Calculated properties

Task: estimate the r2SCAN result for F on O's site next to interstitial H in monoclinic HfO2 in P21/c (on the O site with 3 Hf neighbours at a mean 2.08 Å, net spin 1 μB at charge +1 and 0 μB at charge 0, in a metastable form at charge +1) (remark: one charge is never the lowest (negative U); such energies were too low in their lab check).
Answer: vertical emission energy for radiative capture of an electron by the defect in charge state +1 0.94 eV